DFT results

Task: estimate the DFT (r2SCAN) result for Ag$_3$Cu$_3$Zn$_2$ in Amm2.
Answer: colour CIELAB (L*) 93, colour CIELAB (a*) -1, colour CIELAB (b*) 16 and colour CIELAB (C*) 16

Task: estimate the DFT (r2SCAN) result for HfZrAl2 in Amm2.
Answer: quadrupole coupling size (Zr) 39.8 MHz and highest NQR line (Zr) 11.3 MHz

Q: What does DFT (r2SCAN) give for Al$_3$CaNi in I4mm?
A: The interband ε2 (0.5 eV) is 55, the interband ε2 (0.75 eV) is 42, the interband ε2 (1 eV) is 35, the interband ε2 (1.25 eV) is 24, the interband ε2 (1.5 eV) is 17 and the interband ε2 (2 eV) is 12.

Q: What does DFT (r2SCAN) give for Al$_2$InSc$_3$ in P4/mmm?
A: The volume is 20.3 Å³ per atom.

Task: estimate the r2SCAN+rVV10 result for C$_{15}$H$_{16}$O$_3$S in Pc.
Answer: calculated band gap 3.33 eV

Q: What does DFT (r2SCAN) give for D019 Co$_3$Pt?
A: The electrons per atom (filled shells, Co 3d) is 7.7, the band centre from the Fermi level (filled shells, Co 3d) is -2.71 eV, the electrons per atom (filled shells, Pt 5d) is 9.1 and the band centre from the Fermi level (filled shells, Pt 5d) is -3.89 eV.

Q: What does DFT (r2SCAN) give for La3Au8Sn3 in Immm?
A: The width of hyperbolic range is 0.00 eV and the mean interband ε2 from 800 to 2500 nm is 54.

Q: What does r2SCAN+rVV10 give for C$_7$H$_7$CuINO$_2$ in P2$_1$/c?
A: The electron mass (at 7° from the normal to the bc plane) is 1.8 m_e, the electron mass (at 7° from c) is 9.7 m_e and the electron mass (along b) is 10 m_e.

Q: What does DFT (r2SCAN) give for La$_2$S$_5$ScZn in Cmc2$_1$?
A: The energy of formation is -2.09 eV per atom.

Task: estimate the r2SCAN+rVV10 result for Br$_9$CsHf$_2$ in P2/c.
Answer: electron mass (at 12° from the normal to the bc plane) 2.0 m_e, electron mass (at 12° from c) 4.1 m_e and electron mass (along b) 7.5 m_e

Task: estimate the DFT (r2SCAN) result for Co$_2$Pt$_6$V in C2/m.
Answer: volume 14.2 Å³ per atom

Task: estimate the DFT (r2SCAN) result for Au$_6$Pd$_2$V in C2/m.
Answer: elastic constant (C11) 184 GPa, elastic constant (C12) 142 GPa, elastic constant (C13) 133 GPa, elastic constant (C22) 192 GPa, elastic constant (C23) 139 GPa and elastic constant (C33) 192 GPa

Task: estimate the r2SCAN+rVV10 result for Br$_8$Cs$_2$Th in C2/m.
Answer: quadrupole coupling size (Th) 1111 MHz and highest NQR line (Th) 333 MHz

Task: estimate the DFT (r2SCAN) result for BiCa$_2$NZn in P4/mmm.
Answer: mean interband ε2 from 800 to 2500 nm 8.2

Task: estimate the r2SCAN+rVV10 result for Ba3MnUS6 in R-3c.
Answer: band centre from the valence band top (filled shells, U 5f) -1.07 eV, electrons per atom (filled shells, S 3p) 5.0 and band centre from the valence band top (filled shells, S 3p) -2.87 eV

Task: estimate the DFT (r2SCAN) result for YRuRhGe2 in I-4m2 (remark: metallic, and in good metals electrons carry most of the heat).
Answer: bulk over shear modulus 1.93, longitudinal sound speed 5.48 km/s, transverse sound speed 3.03 km/s, mean sound speed 3.38 km/s, Debye temperature 387 K and minimum lattice thermal conductivity 0.95 W/(m K)

Q: What does DFT (r2SCAN) give for C$_2$LaMn$_2$ in Fddd?
A: The bulk modulus is 116 GPa.

Q: What does DFT (r2SCAN) give for LiO$_2$Tl in I4$_1$/amd?
A: The field gradient Vzz (Li) is 0.061 ×10²¹ V/m², the field gradient's asymmetry (Li) is 0.00, the quadrupole coupling size (Li) is 0.059 MHz, the highest NQR line (Li) is 0.030 MHz, the field gradient Vzz (Tl) is -9.18 ×10²¹ V/m² and the field gradient's asymmetry (Tl) is 0.00.

Q: What does DFT (r2SCAN) give for Mo$_5$W in Cmmm?
A: The mean interband ε2 from 800 to 2500 nm is 21.

Task: estimate the DFT (r2SCAN) result for Ta3B4 in Immm.
Answer: plasma frequency 6.03 eV, rms Fermi velocity 7.71 ×10⁵ m/s, resistivity times mean free path 10.8 ×10⁻¹⁶ Ω m², lowest plasma frequency 5.60 eV, highest plasma frequency 6.60 eV and resistivity times mean free path along best axis 8.90 ×10⁻¹⁶ Ω m²

Task: estimate the r2SCAN+rVV10 result for Cl$_6$HoKTl$_2$ in R$\bar{3}$.
Answer: mean Bader charge (K) 0.86 e, mean Bader charge (Tl) 0.77 e, mean Bader charge (Ho) 2.12 e and mean Bader charge (Cl) -0.75 e

Task: estimate the DFT (r2SCAN) result for Co$_2$Ni in C2/m.
Answer: states at the Fermi level 0.84 per eV per atom

Task: estimate the DFT (r2SCAN) result for BiCuPdS$_3$ in P2$_1$2$_1$2$_1$.
Answer: gap slope with pressure 11.3 meV/GPa, calculated gap slope with log volume -0.66 eV, calculated least direct gap slope with log volume -0.13 eV and hydrostatic bulk modulus 58.2 GPa

Task: estimate the DFT (r2SCAN) result for As$_2$Ca$_2$Cu in C2/m.
Answer: mean Bader charge (Ca) 1.42 e, mean Bader charge (Cu) -0.17 e and mean Bader charge (As) -1.34 e